## aqueous [HfF7]³⁻, capped trigonal prismatic, singlet
B3LYP-D4/C-PCM with no outer waters results
smallest bond length between Hf and F: 2.085 Å
longest Hf–F bond length: 2.115 Å

## aqueous [HfF4(OH)2]²⁻ ion, singlet state, octahedral geometry
B3LYP-D4/C-PCM with no outer waters results
smallest bond length between Hf and F: 2.049 Å
longest Hf–F bond length: 2.059 Å
d(Hf–OH): 2.074 Å